Computed values

TlCr2 in I4/mmm
functional: PBE
frequency of the lowest Γ-point optical mode (negative values denote imaginary frequencies): 113.6 cm⁻¹